Computed values

transition-state theory on r2SCAN+rVV10 predicts that the etch step (*CH2)(*O)2SiF + CH3F(g) → (*CH2)(*O)SiF2 + *OCH3 (CH3F breaking the Si-O back bond; CH2 in place of one of the site's O neighbours) on hydroxylated (101) face of α-cristobalite (SiO₂) bearing 4.9 Q³ silanols per nm² (1.63 nm² cell) (remark: this method missed its lab check on barriers; a lower path may exist) has a log10 of the rate of crossing the barrier in s⁻¹ (from the gas at 1 Torr, per free site, 25 °C) of -47.6, a log10 of the rate of crossing the barrier in s⁻¹ (from the gas at 1 Torr, per free site, 250 °C) of -26.6, a log10 of the rate of crossing the barrier in s⁻¹ (from the gas at 1 Torr, per free site, 600 °C) of -15.2, a log10 of the rate constant of crossing the barrier in s⁻¹ (from the adsorbed state, 25 °C) of -44.2, a log10 of the rate constant of crossing the barrier in s⁻¹ (from the adsorbed state, 250 °C) of -20.5 and a log10 of the rate constant of crossing the barrier in s⁻¹ (from the adsorbed state, 600 °C) of -7.9.

transition-state theory on HSE06-D3(BJ)//r2SCAN+rVV10 with a ωB97M-V cluster correction predicts that the reaction N-H* + Si2H6 → N-SiH2(SiH3)* + H2 (first ligand exchange) on β-Si₃N₄(0001) surface with 6.0 NH₂/nm² and 6.0 NH/nm² (1.50 nm² cell) (remark: r2SCAN+rVV10 missed its lab check on barriers) has a log10 of the rate of crossing the barrier in s⁻¹ (from the gas at 1 Torr, per free site, 100 °C) of -12.8, a log10 of the rate of crossing the barrier in s⁻¹ (from the gas at 1 Torr, per free site, 200 °C) of -9.8, a log10 of the rate of crossing the barrier in s⁻¹ (from the gas at 1 Torr, per free site, 300 °C) of -7.9, a log10 of the rate of crossing the barrier in s⁻¹ (from the gas at 1 Torr, per free site, 400 °C) of -6.5, a log10 of the rate constant of crossing the barrier in s⁻¹ (from the adsorbed state, 100 °C) of -7.2 and a log10 of the rate constant of crossing the barrier in s⁻¹ (from the adsorbed state, 200 °C) of -3.2.

transition-state theory on HSE06-D3(BJ)//r2SCAN+rVV10 with a ωB97M-V cluster correction gives the etch step (*Ge)2(*GeH)Ge(NH2) + H2O(g) → (*Ge)2Ge(NH2)(OH) + *GeH2 (H2O breaking the Ge-Ge dimer bond) on Ge(100)(2×1) with two H atoms per dimer (one on each Ge) (1.28 nm² cell) (remark: r2SCAN+rVV10 missed its lab check on barriers) a log10 of the rate of crossing the barrier in s⁻¹ (from the gas at 1 Torr, per free site, 25 °C) of -14.1, a log10 of the rate of crossing the barrier in s⁻¹ (from the gas at 1 Torr, per free site, 250 °C) of -6.8, a log10 of the rate of crossing the barrier in s⁻¹ (from the gas at 1 Torr, per free site, 600 °C) of -2.8, a log10 of the rate constant of crossing the barrier in s⁻¹ (from the adsorbed state, 25 °C) of -9.8, a log10 of the rate constant of crossing the barrier in s⁻¹ (from the adsorbed state, 250 °C) of -0.2 and a log10 of the rate constant of crossing the barrier in s⁻¹ (from the adsorbed state, 600 °C) of 5.0.